{"formula": "YBrClI", "sg": "P-1", "case": "+1% uniaxial strain along [010], other dimensions held", "xc": "rVV10", "mean electron effective mass [m_e]": 1.23}
{"formula": "Al₂Mg₃SiO₈", "sg": "Cm", "case": "(010) in-plane biaxial strain of -0.5%", "xc": "HLE16", "mean electron effective mass [m_e]": 0.46}
{"formula": "C₂₄H₂₂N₂O₄", "sg": "P1̄", "case": "under 1.5 GPa pressure", "xc": "PBEsol+D3", "mean electron effective mass [m_e]": 1.23}
{"formula": "AuCl₃", "sg": "P2₁/c", "case": "(001) in-plane biaxial strain of +0.5%", "xc": "r2SCAN+D3(BJ)", "mean electron effective mass [m_e]": 2.00}
{"formula": "PbGaAlBr₆", "sg": "R3", "case": "+1% strain applied along the [112̄0] axis", "xc": "r2SCAN+D3(BJ)", "remark": "doubtful: the result may have an error that comes from the set-up or the analysis", "mean electron effective mass [m_e]": 2.00}
{"formula": "Ag4InGaB2S8", "sg": "C2", "xc": "SCAN+rVV10", "mean electron effective mass [m_e]": 0.20}
{"formula": "H₃PO₄", "sg": "Cm", "case": "under 4 GPa pressure", "xc": "mTASK", "mean electron effective mass [m_e]": 0.53}
{"formula": "MnKCl₃", "sg": "Pm3̄m", "case": "under 1 GPa pressure", "xc": "SCAN", "remark": "doubtful", "mean electron effective mass [m_e]": 2.85}
{"formula": "CdRb₂GeSe₄", "sg": "C2", "xc": "PBEsol", "mean electron effective mass [m_e]": 0.43}
{"formula": "YBr3", "sg": "R-3", "xc": "HSE06+D3", "mean electron effective mass [m_e]": 1.71}
{"formula": "wolframite-type WMgO₄", "sg": "P2/c", "case": "-0.75% strain applied along the [100] axis", "xc": "mBJ", "mean electron effective mass [m_e]": 3.04}
{"formula": "PtSr₂H₄", "sg": "I4/mmm", "xc": "vdW-DF-cx", "mean electron effective mass [m_e]": 0.38}